Computed values

According to r2SCAN+U, Ba4AgCuO6 in Cmcm has an oxygen 2p occupation number per atom of 5.3 and an O 2p-band center vs. VBM (occupied states) of -1.74 eV.